Calculated properties

## LuFeC$_2$ in P4/nmm
AM05 results
remark: doubtful: the result may owe much to the strain of another method's geometry
density of states within about 0.2 eV of the Fermi energy: 0.585 states/eV per atom
spin polarization P close to the Fermi level: -33.11 %
largest local magnetic moment (spin contribution): 1.570 Bohr magnetons

## rorisite (CaFCl) in P4/nmm, -2.4% biaxial strain in the (001) plane
GW (G₀W₀@LDA) results
calculated minimum direct energy gap: 8.813 eV

## 1T'-TaTe$_2$ in C2/m, (100) plane strained biaxially by +1.5%
r²SCAN+D3(BJ) results
maximum distance from Ta to its first-shell neighbors: 2.910 Å
strain perpendicular to the (100) plane: -1.388 %

## VCo$_3$Pd$_2$ in C2/m, in the VCo$_3$Ni$_2$ lattice
PBEsol+DMFT results
max. long-lived d moment (PM state): 0.364 Bohr magnetons
largest instantaneous d-electron local moment: 1.854 Bohr magnetons
mass enhancement m*/m: 1.545

## TiMnTe$_4$ in P-3m1
DFT-LDA results
E$_f$: -0.43 eV atom⁻¹

## Ag$_2$Cu$_3$In$_5$ in P3m1
MGGAC results
calculated bandgap: 0.00 eV

## BaAg$_2$SiTe$_3$Se in Cmm2
MACE-MPA-0+D3(BJ) (machine-learned potential) results
remark: without LO-TO splitting
highest phonon wavenumber at q = 0 (without LO–TO splitting): 377 cm^-1

## PtAgCu$_2$Al$_6$ in P3m1
PET-OMat-S (machine-learned potential) results
elastic stiffness constant C$_{44}$: 39.36 GPa
Poisson's ratio ν$_H$ in the Hill approximation: 0.315
longitudinal sound speed in the polycrystalline material: 5.245 km/s
speed of sound (shear waves, polycrystal): 2.724 km/s
θ$_D$^el: 359.6 K

## In$_4$NPAs$_2$ in P3m1, at 2 GPa
LAK results
density of states within about 0.2 eV of the Fermi energy: 0.063 states/eV per atom

## Ca$_2$Ag$_8$BiSb in P-4m2
DFT (PBEsol) results
lowest ω$_{opt}$(Γ) (< 0 if imaginary): 43.74 cm^-1

## UBi$_2$O$_6$ in P-3m1, (0001) plane strained biaxially by +1%
r2SCAN meta-GGA results
calculated bandgap: 1.62 eV

## α-N in Pa-3, +2.25% shear strain between [001] and [110]
r²SCAN+D3(BJ) results
remark: doubtful
orientationally averaged effective hole mass (harmonic average): 8.237 m_0